According to DFT-r2SCAN, W<sub>3</sub>Si<sub>4</sub> in I4/mmm has a magnetic moment per atom of 0.00 μB/atom.

At the DFT-r2SCAN level, GaAl<sub>2</sub>N<sub>3</sub> in Cmc2<sub>1</sub> shows a magnetic moment per atom of 0.00 μB/atom.

According to DFT-HSE06, KCuHgHfO<sub>4</sub> in P2/m has a magnetic moment per atom of 0.00 μB/atom.

According to DFT-r2SCAN, Ni<sub>26</sub>Pt<sub>6</sub>Ge<sub>30</sub>BAs in Pm has a magnetic moment per atom of 0.00 μB/atom.

According to PBE0, LiAgBeSiS<sub>4</sub> in I-4 has a magnetic moment per atom of 0.00 μB/atom.

According to DFT-r2SCAN, Co2Pt3Ga in Immm has a magnetic moment per atom of 0.78 μB/atom.

At the DFT-r2SCAN level, Li<sub>2</sub>Pt<sub>2</sub>Ga<sub>3</sub>Si in P-4m2 shows a magnetic moment per atom of 0.00 μB/atom.

According to DFT-r2SCAN, iridium(IV) selenide in P-3m1 has a magnetic moment per atom of 0.00 μB/atom.

At the DFT-r2SCAN level, Be<sub>2</sub>BPN<sub>4</sub> in Pc shows a magnetic moment per atom of 0.00 μB/atom.

At the DFT-r2SCAN level, ScZr<sub>2</sub>N in Cmmm shows a magnetic moment per atom of 0.00 μB/atom.

At the DFT-r2SCAN level, CaGd<sub>4</sub>Bi<sub>4</sub>O<sub>13</sub> in C2/m (remark: the magnetic order is undecided) shows a magnetic moment per atom of 0.32 μB/atom.

At the DFT-r2SCAN level, Na<sub>2</sub>La<sub>2</sub>Cu(BO<sub>3</sub>)<sub>3</sub> in Ima2 shows a magnetic moment per atom of 0.00 μB/atom.

According to DFT-r2SCAN, iridium(II) oxide in P4<sub>2</sub>/mmc has a magnetic moment per atom of 0.00 μB/atom.

At the DFT-r2SCAN level, manganese(IV) oxide in Pbca shows a magnetic moment per atom of 0.00 μB/atom.

According to DFT-r2SCAN, B<sub>9</sub>C<sub>2</sub>N<sub>9</sub> in Cm has a magnetic moment per atom of 0.00 μB/atom.

At the DFT-HSE06 level, Ba<sub>3</sub>Zn<sub>2</sub>Sc<sub>2</sub>As<sub>2</sub>O<sub>5</sub> in I4/mmm shows a magnetic moment per atom of 0.00 μB/atom.

At the DFT-HSE06 level, delafossite silver indium oxide shows a magnetic moment per atom of 0.00 μB/atom.

According to r²SCAN+rVV10, Y<sub>2</sub>Zr<sub>2</sub>O<sub>6</sub>ClF in R3m has a magnetic moment per atom of 0.00 μB/atom.

According to HSEsol, SrMg<sub>16</sub>Zn<sub>15</sub>Te<sub>32</sub> in P-42m has a magnetic moment per atom of 0.00 μB/atom.

At the r²SCAN+U level, Rb2Ni2C6O15 in R-3c (remark: the magnetic order is undecided) shows a magnetic moment per atom of 0.00 μB/atom.

At the DFT-r2SCAN level, KNa<sub>2</sub>BiTe<sub>3</sub> in P2<sub>1</sub>3 shows a magnetic moment per atom of 0.00 μB/atom.

According to DFT-r2SCAN, Ti<sub>8</sub>Ru<sub>13</sub>Ge<sub>7</sub> in P1 has a magnetic moment per atom of 0.00 μB/atom.

According to HSEsol, BaPbTi<sub>2</sub>O<sub>6</sub> in I4mm has a magnetic moment per atom of 0.00 μB/atom.

At the DFT-r2SCAN level, BaCuGa in P6<sub>3</sub>/mmc (remark: the magnetic order is undecided) shows a magnetic moment per atom of 0.00 μB/atom.